The (041) surface of Ba3NiCu2 [Cmcm] (no spin) was studied in DFT-r2SCAN, where its vacuum work function equals 2.34 eV.
cubic WTc6Pt(110) surface [#225] was studied in r2SCAN+rVV10, where its vacuum work function equals 4.54 eV.